DFT results

r²SCAN+rVV10 run on LaK3Sb2 in No. 122 finished: net magnetization = 0.00 μB/atom
r²SCAN+rVV10 run on NbTe2 in No. 166 finished: net magnetization = 0.03 μB/atom
DFT (PBE) run on CsPtPS4 in I4/mcm finished: net magnetization = 0.00 μB/atom
r²SCAN+rVV10 run on Na2TeI6 in No. 162 finished: net magnetization = 0.00 μB/atom
DFT (r2SCAN) run on PbGeTeO6 in No. 149 finished: net magnetization = 0.00 μB/atom
rev-vdW-DF2 run on NaRbO in No. 129 finished: net magnetization = 0.00 μB/atom
DFT (r2SCAN) run on HgAgSCl in No. 11 finished: net magnetization = 0.00 μB/atom
DFT (r2SCAN) run on TaW4C4N in Amm2 finished: net magnetization = 0.00 μB/atom
r²SCAN+rVV10 run on Be2MgN2 in No. 140 finished: net magnetization = 0.00 μB/atom
r²SCAN+rVV10 run on TlAs in P212121 finished: net magnetization = 0.00 μB/atom
DFT (PBE) run on calcite-type AlBO3 finished: net magnetization = 0.00 μB/atom
hybrid DFT (HSE06) run on KBe2H5 in C2 finished: net magnetization = 0.00 μB/atom
DFT (PBE) run on CdSiP2 in I-42d finished: net magnetization = 0.00 μB/atom
r²SCAN+rVV10 run on CoPtTe4 in C2/m finished: net magnetization = 0.00 μB/atom
DFT (r2SCAN) run on Al7O3N5 in R3m finished: net magnetization = 0.00 μB/atom
DFT (r2SCAN) run on ZnCl2 in No. 141 finished: net magnetization = 0.00 μB/atom